Computed values

Crystal, Case, Theory, Remark, Result
In2O3 (amorphous), "reaction In-O + H2S → In-SH + H-O of one molecule with one In-O bond, at one 2.36 Å bond picked for a low transition state, with the attacked In bonded to 6 O, and the leaving O to 4 In at angles of 93°, 93° and 134° to the bond", r2SCAN+rVV10, this method missed its lab check on reaction energies; a learned potential made the glass; other bonds change too; the search is unsure in glasses with a metal; the molecule falls apart with no barrier, Gibbs free energy of reaction at 25 °C with each gas at 1 bar 2.07 eV; Gibbs free energy of reaction at 400 °C with each gas at 1 bar 2.75 eV; Gibbs free energy of reaction at 900 °C with each gas at 1 bar 3.60 eV
amorphous LaAlO3, "reaction Al-O + H2S → Al-SH + H-O of one molecule with one Al-O bond, at one 1.73 Å bond picked for a low transition state, with the attacked Al bonded to 4 O, and the leaving O to 2 Al and 1 La at angles of 114° and 138° to the bond", r2SCAN+rVV10, this method missed its lab check on reaction energies; a learned potential made the glass; other bonds change too; the search is unsure in glasses with a metal; the attacked bond doesn't fully break; includes a lasting rearrangement of the glass, Gibbs free energy of reaction at 25 °C with each gas at 1 bar 0.83 eV; Gibbs free energy of reaction at 400 °C with each gas at 1 bar 1.48 eV; Gibbs free energy of reaction at 900 °C with each gas at 1 bar 2.29 eV
"hydrogenated amorphous silicon carbide (a-SiC:H, 42 at.% H, Si40C44H60 cell)", "reaction Si-H + CH3OH → Si-OCH3 + H2 of one molecule with one Si-H bond, at one 1.49 Å bond picked for a low transition state, with the attacked Si bonded to 1 H and 3 C, and the leaving H to 1 Si", r2SCAN+rVV10, this method missed its lab check on reaction energies; the glass is a bond-switching model, Gibbs free energy of reaction at 25 °C with the byproduct released to the gas phase and each gas at 1 bar -0.89 eV; Gibbs free energy of reaction at 400 °C with the byproduct released to the gas phase and each gas at 1 bar -0.69 eV; Gibbs free energy of reaction at 900 °C with the byproduct released to the gas phase and each gas at 1 bar -0.47 eV